First-principles data

With PBEsol, we obtain for Si: the Si(001) surface with 1 B and 2 Si added, structure 1501f7 an energy change from the start of -0.75 eV.